Within vdW-DF-cx, a slab model of the (010) surface of BaSr2FeO5 (about 12 Å thick (on the ordered crystal's own axes), with S for the outermost O) is found to have a net moment of 0.44 μB/atom.
Within DFT (PBEsol), CoAl3 (P-3m1, trigonal) is found to have a net moment of 0.09 μB/atom.
the RbSmSe2(11-20) surface (R-3m, rhombohedral) (4.3 Å film) was studied in r²SCAN+SOC, where its net moment equals 1.25 μB/atom.
PuI3 (Cmcm, orthorhombic) was studied in rVV10, where its net moment equals 1.25 μB/atom.
Within DFT (PBEsol), ScFe4As2 (P42/mnm) is found to have a net moment of 0.56 μB/atom.
VCrRuGa (F-43m, cubic) was studied in PBEsol+SOC (remark: doubtful), where its net moment equals 0.47 μB/atom.
A (11-20) film of BaRhTeO6 (about 8 Å thick (on the ordered crystal's own axes), with S for the outermost O) was studied in HSE06 hybrid DFT, where its net moment equals 0.04 μB/atom.
Within vdW-DF2, the PdNi3(11-20) surface (R-3m, rhombohedral) (6.4 Å film) is found to have a net moment of 0.58 μB/atom.
Within DFT (PBEsol), Fe2TlSe2 (I4/mmm) is found to have a net moment of 1.10 μB/atom.
Fe4RuCoAl6 (Cmmm, orthorhombic) was studied in r2SCAN meta-GGA, where its net moment equals 0.33 μB/atom.
Within v2-sregTM, the Tb2Ni2Sn(100) surface (P4/mbm, tetragonal) (3.6 Å film) is found to have a net moment of 2.38 μB/atom.
the Mn2Rh3Sb(10-10) surface (P-3m1, trigonal) (3.8 Å film) was studied in r2SCAN meta-GGA, where its net moment equals 1.63 μB/atom.
Sr2SnRuO6 (C2/m) was studied in r2SCAN meta-GGA, where its net moment equals 0.20 μB/atom.
A slab model of the (100) surface of Fe4Ni5 (about 11 Å thick ({110} on the underlying cubic axes), with Mn for the outermost Fe) was studied in DFT (PBEsol), where its net moment equals 1.65 μB/atom.
Within r2SCAN meta-GGA, FePd2Pt2 (Cm, monoclinic) is found to have a net moment of 0.94 μB/atom.
Within r2SCAN meta-GGA, MnCo2Ni2Pt3 (Cm, monoclinic) is found to have a net moment of 1.32 μB/atom.